Simulation summary

Ti<sub>8</sub>Si<sub>2</sub>Sb (#12) by DFT-r2SCAN → V<sub>zz</sub> at the Si nucleus 1.50 ×10²¹ V/m², asymmetry parameter of the electric field gradient at Si 0.76, V<sub>zz</sub> at the Sb nucleus 8.30 ×10²¹ V/m², asymmetry parameter of the electric field gradient at Sb 0.80, Sb quadrupolar coupling magnitude 109 MHz, maximum antimony nuclear quadrupole resonance (NQR) frequency 29.8 MHz
CsCaTiBr6 (C2) by r²SCAN+U+rVV10 → V<sub>zz</sub> at the Cs nucleus -5.46 ×10²¹ V/m², asymmetry parameter of the electric field gradient at Cs 0.06, Cs quadrupolar coupling magnitude 0.453 MHz, maximum cesium nuclear quadrupole resonance (NQR) frequency 0.097 MHz, V<sub>zz</sub> at the Ca nucleus 0.71 ×10²¹ V/m², asymmetry parameter of the electric field gradient at Ca 0.17
LaMgAg<sub>2</sub>In<sub>2</sub> (#164) by DFT-r2SCAN → V<sub>zz</sub> at the La nucleus -2.78 ×10²¹ V/m², asymmetry parameter of the electric field gradient at La 0.00, La quadrupolar coupling magnitude 13.8 MHz, maximum lanthanum nuclear quadrupole resonance (NQR) frequency 2.97 MHz, V<sub>zz</sub> at the Mg nucleus -0.24 ×10²¹ V/m², asymmetry parameter of the electric field gradient at Mg 0.00
BaCu<sub>2</sub>(AsO<sub>4</sub>)<sub>2</sub> (#14) by DFT-r2SCAN → V<sub>zz</sub> at the Ba nucleus 12.2 ×10²¹ V/m², asymmetry parameter of the electric field gradient at Ba 0.44, Ba quadrupolar coupling magnitude 69.5 MHz, maximum barium nuclear quadrupole resonance (NQR) frequency 35.8 MHz, V<sub>zz</sub> at the Cu nucleus -14.4 ×10²¹ V/m², asymmetry parameter of the electric field gradient at Cu 0.92
FrSrAs (#129) by r²SCAN+rVV10 → V<sub>zz</sub> at the As nucleus 2.79 ×10²¹ V/m², asymmetry parameter of the electric field gradient at As 0.00, As quadrupolar coupling magnitude 21.0 MHz, maximum arsenic nuclear quadrupole resonance (NQR) frequency 10.5 MHz
Ni<sub>3</sub>Cu (#139) by DFT-r2SCAN → V<sub>zz</sub> at the Cu nucleus 0.14 ×10²¹ V/m², asymmetry parameter of the electric field gradient at Cu 0.00, Cu quadrupolar coupling magnitude 0.755 MHz, maximum copper nuclear quadrupole resonance (NQR) frequency 0.377 MHz
K2Pb3I8 (C2/m) by r²SCAN+rVV10 → V<sub>zz</sub> at the K nucleus -0.84 ×10²¹ V/m², asymmetry parameter of the electric field gradient at K 0.31, K quadrupolar coupling magnitude 1.23 MHz, maximum potassium nuclear quadrupole resonance (NQR) frequency 0.623 MHz
Li2SnVBr6 (R3) by r²SCAN+U+rVV10 → V<sub>zz</sub> at the Sn nucleus 0.58 ×10²¹ V/m², asymmetry parameter of the electric field gradient at Sn 0.00, V<sub>zz</sub> at the V nucleus 0.055 ×10²¹ V/m², asymmetry parameter of the electric field gradient at V 0.00, V quadrupolar coupling magnitude 0.069 MHz, maximum vanadium nuclear quadrupole resonance (NQR) frequency 0.015 MHz